Computed values

With rev-vdW-DF2, we obtain for the step CH3CH2I* → CH2CH2I* + H* on COD-precovered Ru(0001) (1.3 COD/nm²) (1.59 nm² cell, cod: 1,5-cyclooctadiene) (remark: this method missed its lab check on clean surfaces' barriers; any barrier to entering the layer is left out; the saddle is mainly another motion than the bond's breaking; a reactant or product has no intact minimum; further bonds break past the saddle) an energy of the transition state relative to the gas-phase reactant of -1.12 eV.
With r²SCAN+rVV10//rev-vdW-DF2, we obtain for *H2O2 → *OOH + *H on CH2CHCH2*-precovered Ir(111), 2.9 CH2CHCH2* nm⁻² (surface cell area 1.03 nm²) (remark: the same calculation in rev-vdW-DF2 missed its lab check on clean surfaces' barriers; any barrier to entering the layer is left out) an energy of the transition state relative to the gas-phase reactant of -0.24 eV.
Calculations on the surface reaction (CH3)2NNH2_ads → N(CH3)2_ads + NH2_ads on Mo(110) with an O precoverage of 10.7 × 10¹⁴ atoms/cm² (surface cell area 1.12 nm²) with RPBE//rev-vdW-DF2 (remark: the layer has a lower arrangement that the search missed; any barrier to entering the layer is left out) yield an energy of the transition state relative to the gas-phase reactant of 0.26 eV.
With RPBE//rev-vdW-DF2, we obtain for the reaction Ni(acac)2* → Ni(acac)* + acac* on Al/Ni-terminated NiAl(110) precovered with 11.0 H per nm² (1.64 nm² cell, acac: acetylacetonate) (remark: the saddle has no imaginary mode on a rigid slab; DFT didn't follow the whole path; the saddle is mainly another motion than the bond's breaking) an energy of the transition state relative to the gas-phase reactant of 0.71 eV.
With RPBE//rev-vdW-DF2, we obtain for the reaction Cu(hfac)2* → Cu(hfac)* + hfac* on Al-terminated θ-CuAl2(001) precovered with 1.6 CH3CH(CH2)CH3 per nm² (1.83 nm² cell, hfac: hexafluoroacetylacetonate) (remark: the layer has a lower arrangement that the search missed; the saddle has no imaginary mode on a rigid slab; the surface itself rearranges; the top lies below the separated reactants or products) an energy of the transition state relative to the gas-phase reactant of -2.16 eV and an energy of the transition state less that on the clean surface, both relative to the gas of 0.83 eV.
With RPBE//rev-vdW-DF2, we obtain for the reaction Rh(MeCp)(chd)* → Rh(cyclo[C(CH2)CHCHCHCH])(chd)* + H* on Rh(111) precovered with 10.2 H per nm² (1.57 nm² cell, chd: 1,3-cyclohexadiene) (remark: any barrier to entering the layer is left out) an energy of the transition state relative to the gas-phase reactant of 1.29 eV.
Calculations on SiH2I2* → SiH2I* + I* over Si-terminated tetragonal WSi2(112) in the presence of 9.6 CO per nm² (surface cell area 1.24 nm²) with rev-vdW-DF2 (remark: this method missed its lab check on clean surfaces' barriers; the layer has a lower arrangement that the search missed; the barrier may be too high, as the path starts above the reactants' lowest state; the surface itself rearranges; counts from the reactant's rearranged layer; the top may be too high, as its layer is in a higher form than the reactant's; the search may have missed a lower arrangement of the layer; may include a further rebuilding of the surface; the layer is metastable; only an estimate, as no saddle converged) yield an energy of the transition state relative to the gas-phase reactant of 1.28 eV.
With optB88-vdW//rev-vdW-DF2, we obtain for the reaction EtCpH* → (EtCp)* + H* on Si-terminated NiSi2(111) precovered with 13.0 Si per nm² (1.15 nm² cell, EtCpH: 1-ethylcyclopentadiene) (remark: the same calculation in rev-vdW-DF2 missed its lab check on clean surfaces' barriers; the barrier may be too high, as the path starts above the reactants' lowest state; the surface itself rearranges) an energy of the transition state relative to the gas-phase reactant of -0.40 eV and an energy of the transition state less that on the clean surface, both relative to the gas of 0.03 eV.
Calculations on the reaction Pt(CH3)2(CO)2* → Pt(CH3)2(CO)* + CO* on Si-terminated PtSi(011) (axes b < a < c) precovered with 3.8 N(CH3)2 per nm² (surface cell area 1.58 nm²) with RPBE//rev-vdW-DF2 yield an energy of the transition state relative to the gas-phase reactant of 1.97 eV and an energy of the transition state less that on the clean surface, both relative to the gas of 1.55 eV.